Relaxed structures from a DFT study of F on C's site at the C core of the basal 90° Shockley partial in SiC (P63mc)

They can include metastable forms and reference structures, such as a clean host or a free molecule. Learned potentials proposed many of the starting structures, and made any amorphous part.

The defect in the dipole's cell (C447FSi448, charge +1), relaxed in r2SCAN:
896
Lattice="19.5304 -20.1947 -1.4829 17.7455 20.1947 1.5496 0 0 12.3107" pbc="T T T"
C 19.09 -17.973 0
Si 20.894 -17.348 0.007
C 20.982 -15.455 0.019
C 15.687 -15.425 0.002
Si 17.463 -14.802 0.011
Si 22.777 -14.831 0.024
C 17.5 -12.91 0.025
C 22.816 -12.925 0.038
Si 15.738 -12.275 0.021
Si 21.043 -12.291 0.035
C 10.431 -10.412 0.02
C 15.737 -10.397 0.032
C 21.053 -10.395 0.046
Si 13.965 -9.776 0.028
Si 19.274 -9.763 0.042
C 8.649 -7.948 0.006
C 13.943 -7.899 0.036
Si 10.42 -7.348 0.022
Si 15.699 -7.26 0.046
C 10.418 -5.497 0.029
C 31.804 -5.32 0.038
Si 6.894 -4.934 -0.014
Si 12.161 -4.833 0.048
Si 28.175 -4.584 0.04
C 6.906 -3.126 -0.032
C 33.72 -2.815 0.014
C 28.164 -2.605 0.007
Si 5.279 -2.303 -0.022
Si 31.957 -2.155 -0.006
C 8.455 -0.993 0.008
C 5.512 -0.399 -0.012
Si 26.389 -12.319 0.051
C 26.399 -10.4 0.056
Si 24.619 -9.754 0.054
C 19.253 -7.867 0.053
C 24.615 -7.835 0.064
C 29.97 -7.829 0.055
Si 21.024 -7.235 0.061
Si 26.398 -7.185 0.067
C 15.65 -5.376 0.06
C 20.972 -5.342 0.076
C 26.382 -5.261 0.079
Si 17.398 -4.73 0.069
Si 22.74 -4.699 0.086
C 12.148 -2.965 0.068
C 17.289 -2.837 0.085
C 22.627 -2.803 0.112
Si 10.409 -2.437 0.063
Si 15.492 -2.223 0.083
Si 20.8 -2.19 0.101
Si 26.225 -2.083 0.125
C 9.961 -0.625 0.109
C 15.263 -0.337 0.102
C 20.587 -0.306 0.117
Si 13.428 0.272 0.119
Si 18.781 0.321 0.1
Si 24.046 0.37 0.178
C 25.837 -0.225 0.287
Si 7.255 0.286 0.423
Si 7.91 -2.437 1.331
C 29.611 -0.2 1.315
Si 31.398 0.388 1.44
Si 18.238 -17.333 1.539
Si 14.834 -14.774 1.541
Si 7.769 -7.36 1.548
C 7.783 -5.512 1.531
C 4.384 -2.898 1.511
C 30.986 -2.763 1.544
Si 2.665 -2.228 1.503
Si 29.2 -2.06 1.507
C 2.83 -0.329 1.49
C 34.84 -0.294 1.525
Si 4.622 0.279 1.492
Si 36.646 0.33 1.546
C 4.913 2.18 1.497
C 31.581 2.274 1.513
Si 6.757 2.825 1.506
Si 33.357 2.883 1.531
Si 28.166 3.03 1.526
C 6.808 4.711 1.519
C 28.18 4.873 1.546
Si 29.95 5.457 1.546
Si 10.43 10.434 1.545
C 15.793 12.305 1.539
C 21.085 12.264 1.548
Si 17.576 12.924 1.54
Si 12.238 12.97 1.534
C 22.871 14.71 1.542
C 17.627 14.816 1.527
Si 19.415 15.439 1.529
Si 14.09 15.48 1.518
C 19.516 17.335 1.516
Si 17.779 17.988 1.506
C 23.652 -15.468 1.567
C 18.325 -15.443 1.551
Si 20.111 -14.815 1.559
C 14.857 -12.893 1.557
C 20.152 -12.916 1.572
C 25.486 -12.934 1.59
Si 13.093 -12.267 1.554
Si 18.385 -12.285 1.567
Si 23.71 -12.295 1.583
C 13.089 -10.403 1.565
C 18.39 -10.397 1.578
C 23.724 -10.391 1.591
Si 11.314 -9.8 1.561
Si 16.615 -9.766 1.574
Si 21.942 -9.758 1.588
Si 27.291 -9.753 1.598
C 11.302 -7.939 1.565
C 16.591 -7.877 1.584
C 21.929 -7.854 1.598
C 27.294 -7.824 1.603
Si 13.057 -7.299 1.579
Si 18.355 -7.246 1.592
Si 23.706 -7.216 1.605
Si 29.077 -7.179 1.592
C 13.026 -5.43 1.595
C 18.301 -5.357 1.607
C 23.667 -5.315 1.621
C 29.087 -5.242 1.581
Si 9.548 -4.917 1.571
Si 14.758 -4.755 1.602
Si 20.058 -4.718 1.617
Si 25.444 -4.655 1.626
Si 30.917 -4.667 1.572
C 9.591 -3.081 1.589
C 14.664 -2.861 1.622
C 19.944 -2.823 1.636
Si 12.877 -2.27 1.623
Si 18.134 -2.204 1.627
Si 34.646 -2.191 1.552
C 17.931 -0.318 1.637
Si 16.113 0.306 1.634
C 10.488 2.074 1.602
C 15.949 2.199 1.614
C 21.257 2.228 1.629
C 26.43 2.394 1.628
Si 12.297 2.758 1.605
Si 17.71 2.835 1.615
Si 22.989 2.881 1.631
C 12.237 4.665 1.582
C 17.623 4.723 1.597
C 22.927 4.762 1.605
Si 8.628 5.291 1.555
Si 14.024 5.326 1.585
Si 19.385 5.364 1.598
Si 24.666 5.436 1.593
C 8.639 7.221 1.552
C 13.995 7.235 1.57
C 19.344 7.255 1.58
C 24.648 7.303 1.578
C 29.956 7.323 1.563
Si 12.207 7.861 1.562
Si 17.562 7.876 1.575
Si 22.872 7.896 1.579
Si 28.183 7.928 1.564
C 12.207 9.776 1.55
C 17.55 9.766 1.56
C 22.857 9.765 1.566
Si 15.776 10.403 1.554
Si 21.083 10.386 1.562
Si 26.399 10.385 1.565
Si 22.854 12.857 1.552
C 25.353 -2.751 1.66
Si 23.49 -2.163 1.655
C 12.533 -0.389 1.662
C 23.225 -0.282 1.703
Si 10.617 0.161 1.702
Si 21.424 0.338 1.66
Si 26.614 0.55 1.85
Si 7.201 0.338 2.809
Si 28.811 0.558 2.792
Si 6.93 -4.834 3.036
C 7.008 -2.938 2.959
Si 5.296 -2.254 3.023
C 5.437 -0.358 3.027
C 32.189 -0.265 3.009
Si 2.015 0.317 3.034
C 2.22 2.209 3.033
C 7.631 2.192 3.05
C 29.006 2.394 3.046
Si 4.037 2.83 3.038
C 16.868 17.358 3.049
C 19.089 -17.972 3.08
Si 20.893 -17.346 3.091
C 20.981 -15.453 3.1
C 15.685 -15.424 3.08
Si 17.463 -14.802 3.09
Si 22.775 -14.829 3.11
C 17.499 -12.91 3.104
C 22.816 -12.923 3.121
Si 15.738 -12.275 3.099
Si 21.042 -12.29 3.115
Si 26.389 -12.315 3.136
C 10.431 -10.412 3.099
C 15.737 -10.398 3.11
C 21.053 -10.394 3.124
C 26.399 -10.398 3.137
Si 13.965 -9.778 3.107
Si 19.274 -9.763 3.12
Si 24.619 -9.753 3.133
C 8.65 -7.951 3.091
C 13.944 -7.902 3.116
C 19.253 -7.866 3.13
C 24.615 -7.835 3.142
C 29.97 -7.828 3.132
Si 10.42 -7.351 3.106
Si 15.7 -7.26 3.124
Si 21.024 -7.235 3.138
Si 26.397 -7.187 3.145
C 10.411 -5.502 3.117
C 15.651 -5.377 3.138
C 31.802 -5.318 3.116
Si 12.139 -4.817 3.13
Si 17.398 -4.73 3.147
Si 28.174 -4.59 3.116
C 33.712 -2.812 3.095
C 28.16 -2.611 3.082
Si 31.946 -2.158 3.074
Si 34.007 0.351 3.057
C 13.248 2.165 3.145
C 34.192 2.238 3.074
Si 9.523 2.691 3.118
Si 15.025 2.813 3.144
Si 30.765 2.95 3.052
C 9.526 4.627 3.105
C 14.941 4.705 3.127
C 20.284 4.736 3.141
C 25.551 4.834 3.135
C 30.811 4.818 3.082
Si 11.321 5.294 3.114
Si 5.922 5.352 3.063
Si 16.715 5.35 3.13
Si 22.035 5.384 3.139
Si 27.304 5.472 3.094
C 11.313 7.218 3.102
C 16.675 7.248 3.115
C 22.001 7.267 3.121
C 27.299 7.329 3.102
Si 9.533 7.865 3.091
Si 14.888 7.869 3.107
Si 20.222 7.881 3.118
Si 25.524 7.917 3.113
C 9.538 9.787 3.084
C 14.882 9.769 3.094
C 20.207 9.761 3.104
C 25.515 9.775 3.108
Si 13.105 10.413 3.087
Si 18.436 10.398 3.097
Si 23.739 10.382 3.105
C 23.739 12.25 3.092
C 13.121 12.326 3.076
C 18.449 12.292 3.083
Si 14.914 12.94 3.075
Si 20.224 12.908 3.083
C 14.962 14.837 3.062
C 20.267 14.794 3.072
Si 22.046 15.402 3.072
Si 16.763 15.459 3.063
C 20.973 -5.342 3.153
C 26.381 -5.263 3.156
Si 22.741 -4.699 3.164
C 12.082 -2.93 3.155
C 17.288 -2.837 3.163
C 22.63 -2.802 3.191
Si 10.311 -2.398 3.162
Si 15.491 -2.221 3.16
Si 20.802 -2.191 3.178
Si 26.227 -2.095 3.199
C 15.252 -0.336 3.17
C 20.593 -0.306 3.195
Si 13.407 0.27 3.184
Si 18.784 0.322 3.173
Si 24.038 0.375 3.249
C 18.619 2.213 3.156
C 23.873 2.261 3.179
Si 20.365 2.852 3.161
Si 25.57 2.979 3.158
C 9.834 -0.558 3.376
C 25.844 -0.227 3.351
C 8.255 -0.527 4.062
C 29.521 -0.195 4.407
Si 7.88 -2.357 4.487
Si 31.389 0.405 4.533
Si 18.239 -17.333 4.618
C 18.325 -15.443 4.629
Si 14.834 -14.773 4.621
Si 20.11 -14.815 4.64
C 14.856 -12.894 4.635
Si 13.092 -12.267 4.633
Si 18.384 -12.284 4.646
C 13.088 -10.403 4.643
Si 11.314 -9.799 4.64
C 11.303 -7.939 4.645
Si 7.764 -7.333 4.618
C 7.774 -5.47 4.598
C 4.421 -2.883 4.572
C 30.976 -2.755 4.623
Si 2.689 -2.221 4.577
Si 34.648 -2.189 4.63
Si 29.181 -2.078 4.593
C 2.863 -0.322 4.572
C 34.845 -0.294 4.598
Si 4.671 0.299 4.563
Si 36.649 0.331 4.622
C 4.915 2.193 4.576
C 31.571 2.281 4.595
Si 6.755 2.818 4.575
Si 33.356 2.886 4.612
Si 28.173 3.024 4.602
C 6.809 4.71 4.606
C 28.181 4.865 4.625
Si 8.627 5.294 4.634
Si 29.95 5.456 4.624
C 8.639 7.224 4.63
C 13.997 7.238 4.648
C 29.955 7.321 4.641
Si 12.209 7.863 4.639
Si 28.183 7.928 4.642
C 12.207 9.777 4.627
C 17.55 9.768 4.637
C 22.858 9.764 4.646
Si 10.43 10.435 4.622
Si 15.776 10.405 4.63
Si 21.089 10.395 4.639
Si 26.399 10.384 4.647
C 15.794 12.306 4.617
C 21.098 12.281 4.624
Si 17.578 12.926 4.618
Si 22.872 12.887 4.625
Si 12.237 12.97 4.612
C 17.629 14.819 4.606
C 22.904 14.765 4.609
Si 19.418 15.443 4.608
Si 14.087 15.481 4.597
C 19.521 17.34 4.597
Si 17.781 17.989 4.587
C 17.957 19.886 4.571
C 23.657 -15.472 4.651
C 20.151 -12.916 4.651
C 25.49 -12.944 4.675
Si 23.713 -12.299 4.664
C 18.39 -10.397 4.655
C 23.726 -10.393 4.67
Si 16.616 -9.766 4.651
Si 21.943 -9.759 4.666
Si 27.292 -9.752 4.677
C 16.592 -7.877 4.661
C 21.93 -7.855 4.676
C 27.294 -7.823 4.681
Si 13.057 -7.296 4.654
Si 18.356 -7.246 4.67
Si 23.707 -7.216 4.683
Si 29.077 -7.18 4.67
C 13.024 -5.424 4.666
C 18.302 -5.358 4.683
C 23.668 -5.314 4.699
C 29.086 -5.242 4.659
Si 9.539 -4.899 4.652
Si 14.758 -4.754 4.677
Si 20.06 -4.718 4.694
Si 25.446 -4.656 4.705
Si 30.914 -4.666 4.651
C 9.553 -3.063 4.686
C 14.662 -2.861 4.695
C 19.946 -2.824 4.712
C 25.361 -2.749 4.741
Si 12.877 -2.264 4.699
Si 18.138 -2.205 4.702
Si 23.495 -2.165 4.735
C 17.939 -0.319 4.706
Si 16.127 0.308 4.697
Si 21.43 0.339 4.739
C 10.514 2.087 4.671
C 15.954 2.2 4.683
C 21.261 2.228 4.707
C 26.439 2.384 4.707
Si 12.313 2.769 4.675
Si 17.713 2.837 4.688
Si 22.992 2.883 4.711
C 12.245 4.672 4.657
C 17.625 4.725 4.672
C 22.929 4.762 4.683
Si 14.029 5.331 4.661
Si 19.386 5.365 4.675
Si 24.668 5.436 4.672
C 19.344 7.255 4.659
C 24.648 7.303 4.656
Si 17.563 7.878 4.651
Si 22.872 7.895 4.658
C 12.581 -0.38 4.751
C 23.243 -0.281 4.785
Si 10.701 0.183 4.825
Si 26.56 0.556 4.891
Si 7.49 0.241 5.801
C 5.614 -0.358 6.035
Si 28.893 0.569 5.962
Si 6.935 -4.824 6.131
C 7.017 -2.941 6.081
Si 5.323 -2.255 6.098
C 32.203 -0.263 6.077
Si 2.022 0.319 6.099
Si 34.016 0.35 6.129
C 7.696 2.123 6.06
C 2.232 2.21 6.114
C 28.997 2.395 6.137
Si 4.056 2.827 6.12
Si 30.77 2.954 6.143
C 14.963 14.839 6.139
C 20.281 14.802 6.146
Si 22.062 15.419 6.145
Si 16.765 15.46 6.141
C 16.869 17.358 6.127
C 19.094 -17.973 6.157
Si 20.898 -17.351 6.168
C 20.982 -15.456 6.179
C 15.686 -15.423 6.158
Si 17.462 -14.801 6.168
Si 22.778 -14.835 6.19
C 17.499 -12.909 6.181
C 22.815 -12.929 6.199
Si 15.737 -12.274 6.177
Si 21.043 -12.291 6.193
Si 26.392 -12.318 6.214
C 10.427 -10.407 6.176
C 15.737 -10.397 6.187
C 21.054 -10.396 6.201
C 26.401 -10.4 6.215
Si 13.965 -9.776 6.184
Si 19.275 -9.764 6.198
Si 24.62 -9.755 6.211
C 8.644 -7.93 6.166
C 13.944 -7.898 6.193
C 19.254 -7.867 6.208
C 24.616 -7.836 6.22
C 29.97 -7.828 6.211
Si 10.42 -7.343 6.181
Si 15.701 -7.26 6.201
Si 21.025 -7.236 6.216
Si 26.398 -7.187 6.223
C 10.412 -5.492 6.192
C 15.653 -5.378 6.214
C 20.974 -5.343 6.231
C 26.382 -5.263 6.235
C 31.803 -5.317 6.192
Si 12.148 -4.819 6.207
Si 17.401 -4.731 6.223
Si 22.741 -4.699 6.242
Si 28.177 -4.595 6.198
C 12.103 -2.94 6.232
C 17.294 -2.839 6.238
C 33.714 -2.812 6.171
C 28.169 -2.62 6.168
Si 10.345 -2.409 6.242
Si 15.502 -2.223 6.232
Si 31.95 -2.156 6.151
C 15.299 -0.336 6.237
Si 13.491 0.281 6.241
Si 18.784 0.322 6.249
C 13.275 2.174 6.213
C 18.618 2.213 6.233
C 34.193 2.239 6.151
Si 9.571 2.705 6.177
Si 15.042 2.822 6.218
Si 20.365 2.852 6.239
C 9.54 4.634 6.18
C 14.951 4.713 6.203
C 20.285 4.737 6.218
C 25.554 4.831 6.211
C 30.808 4.819 6.163
Si 5.932 5.336 6.15
Si 11.334 5.303 6.19
Si 16.721 5.355 6.206
Si 22.036 5.384 6.218
Si 27.305 5.473 6.174
C 11.317 7.224 6.18
C 16.678 7.252 6.192
C 22.001 7.268 6.199
C 27.298 7.33 6.179
Si 9.535 7.867 6.169
Si 14.892 7.874 6.184
Si 20.223 7.884 6.195
Si 25.523 7.919 6.192
C 9.539 9.788 6.162
C 14.883 9.772 6.17
C 20.209 9.766 6.18
C 25.513 9.778 6.187
Si 13.106 10.416 6.164
Si 18.438 10.401 6.174
Si 23.74 10.39 6.181
C 13.122 12.328 6.153
C 18.454 12.296 6.159
C 23.741 12.262 6.166
Si 14.915 12.941 6.152
Si 20.231 12.915 6.16
C 22.631 -2.803 6.267
Si 20.803 -2.192 6.254
Si 26.249 -2.101 6.281
C 20.594 -0.307 6.27
Si 24.064 0.384 6.33
C 23.88 2.263 6.257
Si 25.578 2.976 6.257
C 25.932 -0.219 6.442
C 9.981 -0.571 6.466
C 8.459 -0.518 7.141
C 29.611 -0.202 7.494
C 4.426 -2.906 7.638
Si 7.904 -2.337 7.612
Si 2.702 -2.227 7.648
C 2.89 -0.328 7.612
Si 4.739 0.29 7.586
Si 31.413 0.392 7.614
Si 6.832 2.732 7.637
C 17.963 19.887 7.643
Si 18.24 -17.333 7.693
C 18.325 -15.443 7.706
Si 14.834 -14.772 7.699
Si 20.11 -14.816 7.715
C 25.494 -12.962 7.745
C 14.857 -12.892 7.713
C 20.15 -12.917 7.728
Si 13.093 -12.266 7.711
Si 18.384 -12.285 7.723
Si 23.717 -12.306 7.739
C 13.088 -10.402 7.719
C 18.39 -10.397 7.733
C 23.728 -10.398 7.747
Si 11.314 -9.798 7.716
Si 16.616 -9.766 7.729
Si 21.945 -9.761 7.743
C 11.304 -7.937 7.719
C 16.593 -7.877 7.739
Si 7.762 -7.321 7.703
Si 13.058 -7.294 7.732
Si 18.356 -7.247 7.747
Si 29.078 -7.179 7.75
C 7.773 -5.453 7.693
C 13.026 -5.42 7.747
C 29.089 -5.243 7.739
Si 9.544 -4.895 7.733
Si 30.918 -4.668 7.73
C 30.987 -2.763 7.702
Si 34.653 -2.19 7.706
Si 29.202 -2.071 7.673
C 34.853 -0.294 7.673
Si 36.659 0.33 7.697
C 10.574 2.108 7.733
C 4.968 2.17 7.651
C 31.579 2.277 7.673
Si 12.354 2.792 7.746
Si 33.359 2.886 7.691
Si 28.164 3.033 7.704
C 6.841 4.655 7.678
C 12.264 4.689 7.734
C 28.18 4.874 7.704
Si 8.642 5.294 7.708
Si 14.042 5.341 7.737
Si 29.949 5.46 7.707
C 8.642 7.222 7.706
C 14.003 7.245 7.725
C 19.345 7.258 7.736
C 24.647 7.303 7.733
C 29.954 7.325 7.719
Si 12.215 7.871 7.715
Si 17.564 7.88 7.729
Si 22.872 7.899 7.735
Si 28.18 7.931 7.72
C 12.21 9.781 7.704
C 17.552 9.769 7.715
C 22.859 9.77 7.722
Si 10.431 10.436 7.7
Si 15.777 10.406 7.708
Si 21.09 10.398 7.716
Si 26.396 10.396 7.723
C 15.796 12.308 7.694
C 21.101 12.284 7.702
Si 17.581 12.927 7.695
Si 22.874 12.892 7.701
Si 12.238 12.971 7.689
C 17.634 14.819 7.681
C 22.912 14.765 7.684
Si 19.425 15.444 7.682
Si 14.088 15.481 7.674
C 19.534 17.34 7.667
Si 17.79 17.989 7.661
Si 27.293 -9.752 7.755
C 21.931 -7.856 7.754
C 27.295 -7.823 7.759
Si 23.708 -7.216 7.761
C 18.303 -5.359 7.761
C 23.669 -5.314 7.776
Si 14.764 -4.756 7.755
Si 20.061 -4.719 7.771
Si 25.447 -4.653 7.783
C 9.563 -3.066 7.76
C 14.679 -2.866 7.771
C 19.948 -2.825 7.789
C 25.361 -2.747 7.814
Si 12.904 -2.267 7.77
Si 18.141 -2.205 7.779
Si 23.498 -2.166 7.809
C 12.714 -0.377 7.796
C 17.944 -0.319 7.787
Si 10.938 0.203 7.835
Si 16.135 0.309 7.782
Si 21.434 0.339 7.811
C 15.955 2.202 7.765
C 21.26 2.228 7.783
C 26.435 2.391 7.798
Si 17.714 2.838 7.768
Si 22.993 2.88 7.793
C 17.626 4.726 7.75
C 22.929 4.761 7.76
Si 19.387 5.366 7.753
Si 24.668 5.436 7.751
C 23.253 -0.282 7.853
Si 26.64 0.554 8.058
Si 8.431 0.307 8.849
Si 28.835 0.557 9.002
C 7.866 2.111 9.138
C 19.096 -17.974 9.23
Si 20.9 -17.353 9.237
C 15.687 -15.424 9.235
Si 17.463 -14.802 9.245
C 8.649 -7.943 9.236
Si 6.947 -4.783 9.235
C 7.047 -2.841 9.248
C 33.72 -2.816 9.247
C 28.166 -2.605 9.243
Si 5.269 -2.311 9.209
Si 31.957 -2.156 9.23
C 5.187 -0.485 9.165
C 32.224 -0.266 9.157
Si 2.057 0.307 9.176
Si 34.022 0.349 9.206
C 2.245 2.2 9.184
C 34.197 2.238 9.228
C 29.011 2.4 9.213
Si 4.072 2.802 9.19
Si 30.769 2.952 9.221
C 4.135 4.705 9.205
C 30.812 4.821 9.24
Si 5.945 5.305 9.216
Si 9.538 7.864 9.247
C 9.539 9.787 9.24
C 14.884 9.773 9.249
Si 13.106 10.416 9.243
C 13.123 12.328 9.23
C 18.454 12.295 9.237
C 23.741 12.27 9.246
Si 14.916 12.941 9.23
Si 20.232 12.914 9.238
C 14.965 14.838 9.215
C 20.281 14.798 9.224
Si 22.063 15.41 9.216
Si 16.768 15.46 9.217
C 16.875 17.358 9.201
C 20.983 -15.458 9.251
Si 22.779 -14.838 9.257
C 17.499 -12.909 9.259
C 22.816 -12.931 9.272
Si 15.738 -12.274 9.255
Si 21.044 -12.292 9.268
Si 26.393 -12.321 9.284
C 10.43 -10.409 9.253
C 15.738 -10.397 9.265
C 21.054 -10.396 9.279
C 26.401 -10.401 9.289
Si 13.966 -9.777 9.261
Si 19.275 -9.764 9.275
Si 24.621 -9.755 9.288
C 13.946 -7.901 9.268
C 19.254 -7.867 9.286
C 24.616 -7.836 9.298
C 29.971 -7.828 9.289
Si 10.422 -7.347 9.257
Si 15.702 -7.261 9.278
Si 21.025 -7.236 9.294
Si 26.398 -7.185 9.301
C 10.414 -5.499 9.265
C 15.656 -5.379 9.291
C 20.974 -5.343 9.309
C 26.382 -5.26 9.312
C 31.805 -5.32 9.271
Si 12.139 -4.805 9.282
Si 17.403 -4.732 9.301
Si 22.741 -4.698 9.319
Si 28.176 -4.585 9.275
C 12.085 -2.912 9.301
C 17.299 -2.839 9.316
C 22.631 -2.801 9.343
Si 10.313 -2.348 9.295
Si 15.509 -2.222 9.312
Si 20.803 -2.191 9.332
C 15.303 -0.335 9.33
C 20.596 -0.306 9.345
Si 13.495 0.281 9.347
Si 18.785 0.321 9.329
C 13.27 2.175 9.305
C 18.616 2.213 9.312
C 23.872 2.259 9.337
Si 9.656 2.78 9.261
Si 15.041 2.822 9.303
Si 20.365 2.851 9.318
Si 25.569 2.978 9.332
C 9.575 4.673 9.255
C 14.951 4.714 9.284
C 20.284 4.736 9.295
C 25.549 4.836 9.291
Si 11.356 5.325 9.269
Si 16.722 5.355 9.286
Si 22.035 5.384 9.295
Si 27.302 5.476 9.253
C 11.327 7.236 9.257
C 16.679 7.252 9.27
C 22.001 7.268 9.276
C 27.297 7.333 9.257
Si 14.893 7.875 9.263
Si 20.223 7.885 9.272
Si 25.522 7.921 9.268
C 20.21 9.768 9.258
C 25.512 9.78 9.261
Si 18.438 10.401 9.252
Si 23.74 10.395 9.259
Si 26.228 -2.083 9.362
C 10.075 -0.441 9.35
Si 24.054 0.37 9.419
C 25.845 -0.225 9.528
F 7.416 -0.328 9.941
C 29.618 -0.198 10.558
Si 2.678 -2.231 10.74
Si 29.204 -2.057 10.746
C 2.858 -0.333 10.744
C 34.857 -0.295 10.748
Si 31.405 0.387 10.682
C 4.962 2.149 10.722
C 31.583 2.275 10.749
Si 6.836 2.683 10.716
C 6.844 4.629 10.742
C 19.536 17.34 10.741
Si 17.794 17.989 10.735
C 17.983 19.885 10.717
Si 18.241 -17.335 10.769
C 23.66 -15.48 10.793
C 18.326 -15.444 10.782
Si 14.834 -14.774 10.775
Si 20.111 -14.816 10.79
C 25.491 -12.952 10.813
C 14.857 -12.893 10.79
C 20.152 -12.917 10.804
Si 13.094 -12.267 10.788
Si 18.385 -12.285 10.8
Si 23.715 -12.303 10.812
C 13.089 -10.403 10.797
C 18.39 -10.397 10.811
C 23.727 -10.395 10.823
Si 11.315 -9.8 10.793
Si 16.616 -9.766 10.807
Si 21.944 -9.761 10.821
Si 27.292 -9.753 10.831
C 11.304 -7.939 10.796
C 16.592 -7.877 10.817
C 21.93 -7.855 10.832
C 27.295 -7.823 10.836
Si 7.769 -7.346 10.769
Si 13.058 -7.297 10.804
Si 18.356 -7.246 10.826
Si 23.707 -7.216 10.838
Si 29.077 -7.178 10.826
C 7.782 -5.491 10.76
C 13.029 -5.426 10.813
C 18.302 -5.358 10.84
C 29.088 -5.24 10.815
Si 9.546 -4.899 10.798
Si 14.763 -4.755 10.829
Si 20.06 -4.718 10.85
Si 30.918 -4.666 10.807
C 9.588 -3.061 10.828
C 4.39 -2.92 10.755
C 14.677 -2.862 10.842
C 30.989 -2.762 10.778
Si 12.898 -2.264 10.844
Si 34.654 -2.191 10.781
Si 4.689 0.268 10.753
Si 36.66 0.329 10.769
C 10.544 2.112 10.839
C 15.951 2.2 10.849
Si 12.332 2.782 10.843
Si 17.712 2.836 10.849
Si 33.358 2.884 10.767
Si 28.166 3.029 10.77
C 12.257 4.683 10.815
C 17.624 4.724 10.83
C 22.927 4.762 10.838
C 28.18 4.873 10.78
Si 8.64 5.283 10.788
Si 14.037 5.336 10.82
Si 19.386 5.365 10.83
Si 24.665 5.438 10.827
Si 29.95 5.458 10.782
C 8.641 7.216 10.785
C 14.001 7.242 10.804
C 19.345 7.255 10.812
C 24.647 7.305 10.81
C 29.955 7.324 10.796
Si 12.213 7.869 10.798
Si 17.563 7.878 10.807
Si 22.871 7.898 10.811
Si 28.182 7.93 10.797
C 12.21 9.78 10.785
C 17.551 9.767 10.792
C 22.859 9.768 10.798
Si 10.431 10.435 10.779
Si 15.776 10.405 10.786
Si 21.091 10.399 10.795
Si 26.398 10.389 10.797
C 15.795 12.307 10.771
C 21.103 12.287 10.781
Si 17.579 12.926 10.772
Si 22.878 12.901 10.783
Si 12.239 12.97 10.768
C 17.633 14.819 10.758
C 22.916 14.787 10.771
Si 19.424 15.442 10.759
Si 14.091 15.48 10.752
C 23.667 -5.314 10.854
Si 25.445 -4.653 10.861
C 19.947 -2.823 10.868
C 25.354 -2.75 10.895
Si 18.139 -2.205 10.86
Si 23.491 -2.162 10.89
C 12.63 -0.377 10.883
C 17.94 -0.319 10.871
C 23.225 -0.282 10.937
Si 10.785 0.198 10.912
Si 16.127 0.307 10.872
Si 21.425 0.338 10.894
C 21.256 2.228 10.862
C 26.432 2.391 10.868
Si 22.989 2.879 10.868
Si 7.912 -2.354 10.956
Si 26.624 0.546 11.11
Si 28.825 0.551 12.052
C 32.223 -0.266 12.233
Si 2.005 0.315 12.262
Si 34.02 0.348 12.281
C 7.679 2.105 12.302
C 2.231 2.206 12.26
C 34.199 2.237 12.304
C 29.008 2.396 12.285
Si 4.059 2.817 12.259
Si 30.766 2.948 12.291
C 9.532 4.622 12.338
C 30.812 4.818 12.316
Si 5.936 5.322 12.275
Si 11.327 5.295 12.347
Si 27.302 5.474 12.327
C 11.315 7.219 12.334
C 16.677 7.249 12.348
C 27.298 7.332 12.335
Si 9.534 7.863 12.324
Si 14.89 7.871 12.342
Si 20.222 7.882 12.349
Si 25.523 7.919 12.345
C 9.538 9.786 12.317
C 14.883 9.77 12.328
C 20.207 9.763 12.333
C 25.514 9.777 12.338
Si 13.106 10.415 12.322
Si 18.436 10.398 12.329
Si 23.739 10.387 12.334
C 13.123 12.327 12.309
C 18.449 12.291 12.314
C 23.74 12.258 12.323
Si 14.915 12.94 12.308
Si 20.225 12.907 12.317
C 14.965 14.837 12.293
C 20.268 14.791 12.304
Si 22.047 15.394 12.314
Si 16.767 15.459 12.294
C 16.875 17.357 12.276
C 13.255 2.167 12.39
C 18.615 2.213 12.392
C 23.87 2.26 12.412
Si 9.549 2.684 12.354
Si 15.029 2.815 12.385
Si 20.363 2.852 12.395
Si 25.568 2.977 12.399
C 14.945 4.707 12.363
C 20.283 4.736 12.374
C 25.549 4.836 12.367
Si 16.717 5.351 12.365
Si 22.035 5.384 12.372
C 22 7.268 12.353
C 17.951 19.885 13.801
